Computed values

DFT (r2SCAN) run on (3 1 0)-oriented Zr3As surface (space group P42/n) finished: γ_surf = 1.78 J/m2
r2SCAN+rVV10 run on KAg2SbS4 (space group I-42m), (001) surface finished: γ_surf = 0.31 J/m2
DFT (r2SCAN) run on (0 0 1)-oriented KGaAs2O7 surface (space group P-1) (remark: perhaps lowered by a distortion) finished: γ_surf = 0.49 J/m2
DFT (r2SCAN) run on (1 1 3)-oriented FeNi6Si surface (space group P4/mmm) finished: γ_surf = 2.34 J/m2